First-principles data

Calculations on beta-quartz SiO₂ with BKS (force field) yield an energy relative to the P6322 structure of -71.81 meV/atom.